Computed values

## WMo₃S₈ [P6̄m2], neutral interstitial W (Wᵢ), relative to the pure elements, supercell of 48 atoms
optB86b-vdW results
remark: doubtful: it includes the strain energy of another functional's geometry
energy of formation: 5.56 eV

## TaMoS₃Se [P3m1], neutral S monovacancy (V_S) (site 3 of 3), relative to the pure elements, supercell of 24 atoms
vdW-DF results
remark: doubtful: it includes the strain energy of another functional's geometry
energy of formation: 2.69 eV